First-principles data

layered hexagonal (held flat) GaN with In on 33.3% of the cation sites, clamped to the wurtzite phase's (0001) plane at -3% biaxial strain, one quasi-random Ga32In16N48 cell by r2SCAN+rVV10 (remark: the same calculation in HSE06 missed its lab check) => calculated band gap (counting any defect levels) 1.14 eV
bare W(110) surface, reaction SiPh(OMe)3 → C9H13O3Si* + H* (by C-H scission; SiPh(OMe)3 = trimethoxy(phenyl)silane), slab cell with a surface area of 1.13 nm² by rev-vdW-DF2//r2SCAN+rVV10 (remark: r2SCAN+rVV10 missed its lab check on barriers; crowded by its periodic images) => activation barrier (from the adsorbed state) 0.87 eV, transition-state energy (relative to the separated reactants) -3.17 eV